PET-OMat-S (machine-learned potential) predicts that TiTa₂Mo [Fm3̄m] has a V/N of 17.2 Å^3/atom.